Calculated properties

LiZn₂GaMg (No. 119)
functional: HSE06
cell volume per atom: 19 Å³ per atom

Ga₂AlBP₄ (No. 38), -4.5% uniaxial deformation along [010]
functional: r2SCAN+D4
cell volume per atom: 17 Å³ per atom

PdIn (No. 221), -1% biaxial strain parallel to (111)
functional: LDA
cell volume per atom: 17 Å³ per atom

Zr₃Ti₆CN₂ (No. 12), +1.6% biaxial strain parallel to (001)
functional: r2SCAN+SOC
cell volume per atom: 16 Å³ per atom